[a mean-field microkinetic model on RPBE//rev-vdW-DF2 (worse than guessing on published processes)] thermal ALD of Mo on Mo(111) from Mo(CO)6, then H2, doses: 10 Pa for 2 s then 100 Pa for 10 s, with 5 s purges (remark: this model missed its lab check; the model has no sink for the precursor's carbon, so any that stays limits growth; saturation is unsure, as dense layers rebuild the surface; no growth of Mo, with solid Mo2C favoured; that may be false, as this functional puts deposition too far uphill): net growth per cycle of molybdenum at a deposition temperature of 200 °C = 0.091 atoms/nm²
[a mean-field microkinetic model on RPBE//rev-vdW-DF2 (worse than guessing on published processes)] thermal Mo(C6H6)2/SiH3N(CH3)2 ALD of MoSi2 on tetragonal MoSi2(110) with Mo/Si termination, doses: 10 Pa for 2 s then 100 Pa for 10 s, with 5 s purges (remark: this model missed its lab check; the model has no sink for the precursor's carbon, so any that stays limits growth; no growth of MoSi2, with solid Si3N4 favoured; that may be false, as this functional puts deposition too far uphill): net growth per cycle of molybdenum at a deposition temperature of 100 °C = 0.00 atoms/nm², net growth per cycle of silicon at a deposition temperature of 100 °C = 0.00 atoms/nm²